DFT results

TbCu₄Au (F4̄3m) by r²SCAN -> volume-normalized absorption cross section of a small nanosphere in water (400–700 nm) 16 μm²/μm³, volume-normalized absorption cross section of a small nanosphere in water (700–1350 nm) 9.3 μm²/μm³
Ra3HfSn2O9 (P-3m1) by HSE06 -> computed E_g 3.90 eV
Ba₂GdGaS₅ (P1̄) by r2SCAN+rVV10 -> ΔE_hull 0.0 meV per atom, cohesive energy of the solid 5.09 eV atom⁻¹, D_calc 4.64 g/cc
Ni₂CoSb (P4/mmm) by r²SCAN -> shear modulus G 86.6 GPa, Young's modulus E 224 GPa, lateral contraction ratio ν 0.29, D_calc 9.74 g/cc, bulk modulus of elasticity 179 GPa, universal elastic anisotropy (A_U) 0.16
SrNb2S4 (Pbcm) by r²SCAN -> effective electron mass in the b direction 0.53 mₑ, electron mass parallel to the a-axis 0.97 mₑ, electron effective mass along c 1.0 mₑ
La₂FeC₂ (Pnma) by r²SCAN -> avg. Bader vol. (La) 22.3 Å³, avg. Bader vol. (Fe) 13.5 Å³, avg. Bader vol. (C) 15.7 Å³
Cs₂Np₂PuTe₆ (C2/m) by r2SCAN+rVV10 -> net magnetization 1.09 Bohr magnetons per atom
CaAu₅ (F4̄3m) by r²SCAN -> avg. Bader vol. (Ca) 13.2 Å³, avg. Bader vol. (Au) 21.0 Å³